When BaP (space group Pbca) is calculated with r2SCAN+rVV10, the hole mass (along b) is 0.55 m_e, the hole mass (along a) is 1.6 m_e and the hole mass (along c) is 2.7 m_e.

When CoNiO3 (space group P-1) is calculated with r2SCAN+U, the hole mass (at 24° from [111]) is 1.9 m_e, the hole mass (at 4° from [11−1]) is 3.8 m_e and the hole mass (at 22° from [011]) is 5.2 m_e.

When LiSrLuS3 (space group C2/m) is calculated with r2SCAN, the hole mass (at 6° from [101]) is 0.51 m_e, the hole mass (at 21° from c) is 1.7 m_e and the hole mass (along b) is 3.9 m_e.

We ran r2SCAN+rVV10 on NpRb3Sb2Te6 (space group C2/m) and found that its hole mass (normal to the ab plane) is 26 m_e and its hole mass (along b) is 42 m_e.

When HgKRbF6 (space group P3m1) is calculated with r2SCAN, the hole mass (in the ab plane) is 4.5 m_e.

When TlSbO4 (space group Cmmm) is calculated with r2SCAN, the hole mass (along c) is 1.1 m_e, the hole mass (along a) is 2.8 m_e and the hole mass (along b) is 14 m_e.

When Li6OF4 (space group Cmcm) is calculated with r2SCAN, the hole mass (along a) is 0.58 m_e.

We ran r2SCAN+rVV10 on CrCsP2SeS6 (space group C2) and found that its hole mass (along a) is 2.7 m_e, its hole mass (along b) is 3.0 m_e and its hole mass (normal to the ab plane) is 6.9 m_e.